formula, space group, functional, max. atomic moment [Bohr magnetons], saturation magnetization [T], magnetic energy difference ΔE = E_other − EFM (lowest-energy other order) [meV per magnetic atom]
MgCoCl4, P2/m, r²SCAN+U, 2.68, 0.00, -1